Compound	Space group	Method	Atomic volume [Å³ per atom]
cubic Ni3HgN	Pm-3m	r2SCAN	11.3